DFT results

HSE06 gives BaMgSe2 (Cmcm, #63) a theoretical band gap of 2.81 eV.

PBEsol predicts that Ga8PAs3Sb4 (R3m, #160) has a theoretical band gap of 0.00 eV.